compound	case	theory	shortest Co-Al distance [Å]	expansion normal to the boundary, relative to the clean one [Å]
Co substituting for Sc at the Σ3 (112)[1-10] symmetric tilt grain boundary in L12 Al3Sc	0.61 solute atoms per nm²	r²SCAN	2.42	-0.09